Calculated properties

r²SCAN gives trigonal SnIn$_{4}$Mg$_{7}$ (#164) an unscreened intraband plasma energy of 7.16 eV, a minimum Drude plasma frequency over polarization directions of 5.48 eV, a position of the lowest plasmon resonance of 11.52 eV, a plasmonic quality factor −ε$_{1}$/ε$_{2}$ at 633 nm of 1.6, a solar absorptance α$_{s}$ (opaque) of 16 % and a visible light transmittance of a 10 nm film of 17 %.
r²SCAN predicts that SrAg4Ge2 (Cmmm) has a mean atomic volume of 20 Å^3/atom.
r²SCAN predicts that tetragonal AgPdTiZr (#99) has a ⟨V$_{Bader}$⟩(Zr) of 16.3 Å^3, a ⟨V$_{Bader}$⟩(Ti) of 14.4 Å^3, a ⟨V$_{Bader}$⟩(Pd) of 20.2 Å^3 and a ⟨V$_{Bader}$⟩(Ag) of 19.8 Å^3.
r²SCAN gives rhombohedral Al$_{2}$ZnAu$_{4}$Y (#166) a spectral width of the hyperbolic regime of 0.00 eV and an avg. Im ε$_{inter}$ for λ from 800 to 2500 nm of 48.
r²SCAN predicts that Na2CaP2O7 (P-1) has an electric field gradient (EFG) V$_{zz}$ at calcium nuclei of 1.29 ×10²¹ V/m², a quadrupole asymmetry parameter for calcium of 0.97, a modulus of the calcium nuclear quadrupole coupling e²Qq/h of 1.27 MHz and a Ca NQR frequency ν$_{NQR}$ (highest line) of 0.245 MHz.
r²SCAN gives α′-Ca(BH4)2 (I-42d) an avg. Bader charge (Ca) of 1.63 e, an avg. Bader charge (B) of 1.79 e and an avg. Bader charge (H) of -0.65 e.
r²SCAN gives monoclinic Au$_{8}$Ag$_{2}$Ca (#12) a calculated fundamental gap including spin–orbit effects of 0.00 eV.
r2SCAN+rVV10 gives tetragonal Tl$_{2}$Cs$_{3}$Br$_{5}$Cl$_{2}$ (#139) a colour parameter L* of 38, a CIELAB red-green coordinate a* of -5, a b* of 3 and a C* of 6.